First-principles data

- CsPdCl3 (space group C2/m): GGA-PBEsol isotropic aggregate V_S 0.926 km s⁻¹, Debye temperature from elastic constants 97.44 K
- Mg2CdHgZnS5 (space group Cm): HSE isotropic aggregate V_S 2.275 km s⁻¹, Debye temperature from elastic constants 266.7 K
- B4InN5 (space group Imm2): GGA-PBEsol isotropic aggregate V_S 6.461 km s⁻¹, Debye temperature from elastic constants 1096 K
- Cs2KCo3Se6 (space group C2/m): GGA-PBEsol isotropic aggregate V_S 2.346 km s⁻¹, Debye temperature from elastic constants 276.9 K
- CdPd6Pt3Tl2 (space group C2/m): GGA-PBEsol isotropic aggregate V_S 1.686 km s⁻¹, Debye temperature from elastic constants 225.1 K
- GeLaPtY (space group Amm2): HSE isotropic aggregate V_S 2.058 km s⁻¹, Debye temperature from elastic constants 235.4 K
- ordered Lu2Se2.5S0.5 (space group Pm): GGA-PBEsol isotropic aggregate V_S 1.732 km s⁻¹, Debye temperature from elastic constants 193.6 K
- Cd2SeTe3Zn2 (space group Amm2): GGA-PBEsol isotropic aggregate V_S 1.791 km s⁻¹, Debye temperature from elastic constants 193.6 K
- ordered Sn0.1Ge0.3Si0.6 (space group Imm2): BEEF-vdW isotropic aggregate V_S 3.763 km s⁻¹, Debye temperature from elastic constants 436.8 K
- Al6NP5 (space group P3m1): GGA-PBEsol isotropic aggregate V_S 4.088 km s⁻¹, Debye temperature from elastic constants 512.9 K
- CaMo2O8Sr (space group I-4): PET-OMAD-S (machine-learned potential) isotropic aggregate V_S 2.713 km s⁻¹, Debye temperature from elastic constants 378.6 K
- AgAlSeTe (space group I212121): GGA-PBEsol isotropic aggregate V_S 1.807 km s⁻¹, Debye temperature from elastic constants 202.1 K
- AlAs2In4Sb3 (space group Cm): GGA-PBEsol isotropic aggregate V_S 2.110 km s⁻¹, Debye temperature from elastic constants 223.8 K
- BaSrCo3O5 (space group Amm2): GGA-PBEsol isotropic aggregate V_S 3.051 km s⁻¹, Debye temperature from elastic constants 426.5 K
- BaC2O6Sr (space group Pm): vdW-DF3-opt2 isotropic aggregate V_S 2.372 km s⁻¹, Debye temperature from elastic constants 325.1 K
- ordered SnSe1.5S0.5 (space group C2): PET-OMat-S+D3(BJ) (machine-learned potential) (remark: doubtful: it relaxed to a cell whose proportions differ from the given one's by over 8%) isotropic aggregate V_S 1.628 km s⁻¹, Debye temperature from elastic constants 175.1 K
- AgHg2InSSe3 (space group Cm): MACE-MPA-0+D3(BJ) (machine-learned potential) isotropic aggregate V_S 1.202 km s⁻¹, Debye temperature from elastic constants 133.4 K
- Cd2Mg2SSe3 (space group Pmm2): PET-OMat-S (machine-learned potential) isotropic aggregate V_S 2.574 km s⁻¹, Debye temperature from elastic constants 305.7 K
- CdMg2S2Te3Zn2 (space group Cm): GGA-PBEsol isotropic aggregate V_S 1.980 km s⁻¹, Debye temperature from elastic constants 220.7 K
- Zr2VGa3 (space group R-3m): HSE isotropic aggregate V_S 3.600 km s⁻¹, Debye temperature from elastic constants 457.4 K
- MgZnGeO4 (space group Imma): rigid-ion Morse (force field) isotropic aggregate V_S 4.089 km s⁻¹, Debye temperature from elastic constants 625.8 K
- AlLaS2 (space group P21/m): GGA-PBEsol isotropic aggregate V_S 3.139 km s⁻¹, Debye temperature from elastic constants 377.1 K
- Ga3BP4 (space group P-4m2): LDA isotropic aggregate V_S 3.938 km s⁻¹, Debye temperature from elastic constants 499.7 K
- Ge3Pb (space group C2/m): GGA-PBEsol isotropic aggregate V_S 1.991 km s⁻¹, Debye temperature from elastic constants 220.2 K
- Cd2Mg2STe3 (space group Pmm2): GGA-PBEsol isotropic aggregate V_S 1.700 km s⁻¹, Debye temperature from elastic constants 181.5 K
- GeSi5C6 (space group Pmm2): GGA-PBEsol isotropic aggregate V_S 6.962 km s⁻¹, Debye temperature from elastic constants 1039 K
- HfNiRu2Zr2 (space group I4mm): GGA-PBEsol isotropic aggregate V_S 2.460 km s⁻¹, Debye temperature from elastic constants 323.4 K
- MgSi4Y2Zn3 (space group Fmmm): GGA-PBEsol isotropic aggregate V_S 2.929 km s⁻¹, Debye temperature from elastic constants 374.5 K
- AsCd2P2SbSn2 (space group C2): PET-OMAD-S (machine-learned potential) isotropic aggregate V_S 2.069 km s⁻¹, Debye temperature from elastic constants 227.5 K
- HfIn9Zr2 (space group Fmmm): PET-OMat-S (machine-learned potential) isotropic aggregate V_S 2.114 km s⁻¹, Debye temperature from elastic constants 246.3 K
- CsK2Br3 (space group Immm): GGA-PBEsol isotropic aggregate V_S 1.468 km s⁻¹, Debye temperature from elastic constants 143.5 K
- Fr2CuCl5 (space group P4/mmm): GGA-PBEsol isotropic aggregate V_S 1.237 km s⁻¹, Debye temperature from elastic constants 128.2 K